Computed values

Crystal & Space group & System & Functional & Remark & Specific surface energy [J/m^2] \\
\hline
triclinic Na$_2$Se$_2$O$_7$ (110) & No. 2 & - & DFT-r2SCAN & - & 0.23 \\
orthorhombic V$_3$CoNi$_2$Si$_3$ (131) & No. 38 & - & DFT-r2SCAN & - & 2.36 \\
K2AgMg4Ga4NOF24 & Pm & (001) surface & DFT-r2SCAN & perhaps lowered by a distortion & 0.60 \\
monoclinic CoGe (10-2) & No. 14 & - & DFT-r2SCAN & - & 1.18 \\